Simulation summary

cubic NNb (space group Fm-3m, no. 225) was studied in r2SCAN, where its total magnetic moment per atom equals 0.00 μ_B/atom.
Within r2SCAN, TiW7PdBi (space group P4/nmm) is found to have a total magnetic moment per atom of 0.00 μ_B/atom.
Within r2SCAN+rVV10, rhombohedral As8Ba3Ce4Ra (space group R-3m, no. 166) is found to have a total magnetic moment per atom of 0.00 μ_B/atom.
Within r2SCAN, orthorhombic HgMg2Po3 (space group Fdd2, no. 43) is found to have a total magnetic moment per atom of 0.00 μ_B/atom.
Within r2SCAN, cubic BaRbSb (space group F-43m, no. 216) is found to have a total magnetic moment per atom of 0.00 μ_B/atom.
monoclinic C8Cl4Mo2NO2 (space group P2/m, no. 10) was studied in r2SCAN+rVV10 (remark: the magnetic order is undecided), where its total magnetic moment per atom equals 0.02 μ_B/atom.
Within r2SCAN+U, monoclinic O6Si2W (space group C2/c, no. 15) (remark: the magnetic order is undecided) is found to have a total magnetic moment per atom of 0.22 μ_B/atom.
rhombohedral NiP3Si4 (space group R3m, no. 160) was studied in r2SCAN, where its total magnetic moment per atom equals 0.00 μ_B/atom.